Simulation summary

Formula, Symmetry, Case, Method, Remark, "As 3d core-electron binding energy shift ΔCEBE referenced to defect-free bulk (initial-state model, mean of 2 atoms at a distance of 3.4 Å from the defect centre) [eV]", "As 3d core-electron binding energy shift ΔCEBE referenced to defect-free bulk (initial-state model, mean of 2 atoms at a distance of 4.5 Å from the defect centre) [eV]", "Initial-state ΔE_B(As 3d) w.r.t. perfect crystal (avg. of 2 atoms at r = 5.2 Å from defect center, lower-valued of 2 site types at this r) [eV]", "Initial-state ΔE_B(As 3d) w.r.t. perfect crystal (avg. of 2 atoms at r = 5.2 Å from defect center, higher-valued of 2 site types at this r) [eV]", "ΔE_B(As 3d) w.r.t. perfect bulk (initial-state approx., 1 atom, 5.3 Å from defect center) [eV]", "As 3d core-electron binding energy shift ΔCEBE referenced to defect-free bulk (initial-state model, mean of 2 atoms at a distance of 6.0 Å from the defect centre) [eV]"
zinc-blende GaAs, "F-43m, No. 216", "nearest-neighbor Ga(As)–C(As) pair, charge state -1", r²SCAN, such values missed their lab check; one k-point can split like atoms by about 0.3 eV, -0.36, -0.31, -0.26, -0.16, -0.20, -0.24